Calculated properties

Ba2 Mo1 O6 Pb1 (No. 123) / revPBE / magnetic moment per atom: 0.06 μB per atom
Cr1 La1 O6 Te1 (No. 163), +2.25% uniaxial strain along [11-20] / HSE / magnetic moment per atom: 0.33 μB per atom
Fe1 Li2 Se3 (No. 8) / GGA-PBE / magnetic moment per atom: 0.00 μB per atom
O4 Ru1 V1 (No. 65), on the lattice of NbRuO4 / r²SCAN / magnetic moment per atom: 0.49 μB per atom
Co1 Fe6 Pt1 (No. 123), -3% uniaxial strain along [110] / GGA-PBE / magnetic moment per atom: 2.28 μB per atom
CsKCo2F8 (P4/nmm) / r²SCAN / magnetic moment per atom: 0.00 μB per atom
Ge1 O6 Pb2 Ru1 (No. 87) / r²SCAN / magnetic moment per atom: 0.20 μB per atom
O6 Pb1 Ru1 Sr2 (No. 87) / GGA-PBEsol / magnetic moment per atom: 0.25 μB per atom
chromium(III) tantalate (CrTaO4) (No. 109), spins ferromagnetic / GGA-PBE / magnetic moment per atom: 0.50 μB per atom
B2 Cr6 Sn5 (No. 38) / GGA-PBE / magnetic moment per atom: 0.00 μB per atom
HfMoZrNbO8 (P2) / r²SCAN / magnetic moment per atom: 0.25 μB per atom
Fe2CoNi (P4/mmm) / revTPSS / magnetic moment per atom: 2.00 μB per atom
Nb1 O4 Ru1 (No. 65), +0.8% biaxial strain in the (100) plane / GGA-PBEsol / magnetic moment per atom: 0.04 μB per atom
Fe6 Ga1 Sn1 (No. 187), spins alternating (0001) planes / GGA-PBEsol / magnetic moment per atom: 0.05 μB per atom
manganous sulfide (MnS) (No. 36), +1% uniaxial strain along [001] / revPBE / magnetic moment per atom: 0.00 μB per atom
Mn2 O1 Se1 (No. 166) / GGA-PBE / magnetic moment per atom: 0.00 μB per atom